DD-PBE0 on HSE06 geometries gives a Ca_Al-Li_Al pair in wurtzite AlN (charge 0, spin 1/2, about C1 symmetry, nucleus: N with 4 Al at 1.88 to 1.90 Å, 3.49 Å from the atom with the most spin) an isotropic ¹⁴N hyperfine coupling a of 5.06 MHz, an axial ¹⁴N hyperfine coupling b (A∥ = a + 2b) of 1.55 MHz, a quadrupole coupling eQVzz/h of ¹⁴N of 0.18 MHz and a net spin on the atom (in its Voronoi cell) of 0.027 electrons.
PBEsol on HSE06 geometries gives a N_O-O_N pair in sinoite (Si2N2O) (charge -1, spin 1/2, about C1 symmetry, nucleus: N with 3 Si at 1.73 to 1.74 Å, 2.69 Å from the atom with the most spin) (remark: this charge is never the stable one) an isotropic ¹⁴N hyperfine coupling a of 8.34 MHz, an axial ¹⁴N hyperfine coupling b (A∥ = a + 2b) of 2.47 MHz, a quadrupole coupling eQVzz/h of ¹⁴N of -1.85 MHz and a net spin on the atom (in its Voronoi cell) of 0.060 electrons.
r2SCAN on HSE06 geometries predicts that a N_O-H_i pair in θ-Al2O3 (space group C2/m) (charge +1, spin 1/2, on the O site with 3 Al at a mean 1.79 Å, about C1 symmetry, nucleus: N with 3 Al at 1.82 to 1.91 Å, part of the defect and with the most spin) (remark: this charge is never the stable one; in a test radical the isotropic part was over 25% off the all-electron value) has an isotropic ¹⁴N hyperfine coupling a of 48.8 MHz and an axial ¹⁴N hyperfine coupling b (A∥ = a + 2b) of 39.8 MHz.
r2SCAN on HSE06 geometries gives the Mn_B defect in c-BN (charge +1, spin 1/2, about D2d symmetry, nucleus: N with 3 B at 1.55 to 1.57 Å and 1 Mn at 1.75 Å, 1.75 Å from the atom with the most spin, mean of 4 alike) (remark: in a test radical the isotropic part was over 25% off the all-electron value) an isotropic ¹⁴N hyperfine coupling a of -3.33 MHz and an axial ¹⁴N hyperfine coupling b (A∥ = a + 2b) of -1.28 MHz.
PBEsol on HSE06 geometries predicts that an Al_Ga-Zn_Ga pair in wurtzite GaN (charge 0, spin 1/2, about C1 symmetry, nucleus: N with 3 Ga at 1.95 Å and 1 Zn at 2.24 Å, with the most spin) has an isotropic ¹⁴N hyperfine coupling a of 9.70 MHz, an axial ¹⁴N hyperfine coupling b (A∥ = a + 2b) of 13.2 MHz, a quadrupole coupling eQVzz/h of ¹⁴N of 1.21 MHz and a net spin on the atom (in its Voronoi cell) of 0.281 electrons.
DD-PBE0 on HSE06 geometries gives a P_Si-Ti_Si pair in β-Si3N4 (charge -2, spin 1/2, about C1 symmetry, nucleus: N with 1 P at 1.66 Å, 1 Si at 1.69 Å and 1 Ti at 1.94 Å, 1.94 Å from the atom with the most spin) an isotropic ¹⁴N hyperfine coupling a of -4.83 MHz, an axial ¹⁴N hyperfine coupling b (A∥ = a + 2b) of -0.63 MHz, a quadrupole coupling eQVzz/h of ¹⁴N of 2.31 MHz and a net spin on the atom (in its Voronoi cell) of 0.017 electrons.
r2SCAN on HSE06 geometries predicts that a N_O-Si_La pair in hexagonal La2O3 (space group P-3m1) (charge +3, spin 1/2, on the O site with 4 La at a mean 2.39 Å, about C1 symmetry, nucleus: N with 1 O at 1.36 Å, 1 Si at 1.82 Å and 2 La at 2.71 to 3.01 Å, part of the defect and with the most spin) (remark: in a test radical the isotropic part was over 25% off the all-electron value) has an isotropic ¹⁴N hyperfine coupling a of 47.3 MHz and an axial ¹⁴N hyperfine coupling b (A∥ = a + 2b) of 33.7 MHz.
DD-PBE0 on HSE06 geometries predicts that Ge on Zr's site next to N on O's site in monoclinic ZrO2 (space group P21/c) (charge 0, spin 1/2, on the O site with 3 Zr at a mean 2.09 Å, about C1 symmetry, nucleus: N with 1 Ge at 1.93 Å and 2 Zr at 2.25 to 2.28 Å, part of the defect and with the most spin) (remark: this charge is never the stable one) has an isotropic ¹⁴N hyperfine coupling a of 23.5 MHz, an axial ¹⁴N hyperfine coupling b (A∥ = a + 2b) of 38.8 MHz, a quadrupole coupling eQVzz/h of ¹⁴N of 5.27 MHz and a net spin on the atom (in its Voronoi cell) of 0.893 electrons.
DFT-HSE06 predicts that a N_O-H_i pair in polar orthorhombic HfO2 (space group Pca21) (charge -1, spin 1/2, on the O site with 3 Hf at a mean 2.10 Å, about C1 symmetry, nucleus: N with 1 H at 1.02 Å and 3 Hf at 2.09 to 2.24 Å, part of the defect, 3.46 Å from the atom with the most spin) (remark: this charge is never the stable one; the electron may be partly the host's own) has an isotropic ¹⁴N hyperfine coupling a of -0.13 MHz, an axial ¹⁴N hyperfine coupling b (A∥ = a + 2b) of 0.13 MHz, a quadrupole coupling eQVzz/h of ¹⁴N of 2.50 MHz, a field-gradient asymmetry η of 0.33 and a net spin on the atom (in its Voronoi cell) of 0.001 electrons.
DFT-HSE06 gives a Ge_Y-N_O pair in cubic Y2O3 (charge +1, spin 1/2, on the Y site with 6 O at a mean 2.28 Å, about C1 symmetry, nucleus: N with 1 Ge at 1.86 Å and 3 Y at 2.54 to 2.64 Å, part of the defect and with the most spin) an isotropic ¹⁴N hyperfine coupling a of 22.5 MHz, an axial ¹⁴N hyperfine coupling b (A∥ = a + 2b) of 38.0 MHz, a net spin on the atom (in its Voronoi cell) of 0.866 electrons, a net s spin on the atom (in its PAW sphere) of 0.019 electrons and a net p spin on the atom (in its PAW sphere) of 0.539 electrons.